DFT results

Compound	Space group	System	Theory	Result
CsFO3PbSi	P-6m2	using the CsPbCO3F cell parameters	r²SCAN	computed E_gap 3.60 eV
Ga3N4Sc	P-43m	-	r²SCAN+SOC	V/N 12.1 A^3/atom
CCa2Ni6Si	R-3m	-	GGA-PBEsol	formation energy from the elements -0.34 eV atom⁻¹
O6Sc3Y	R-3	-	GGA-PBEsol	CBM effective mass 1.38 m_0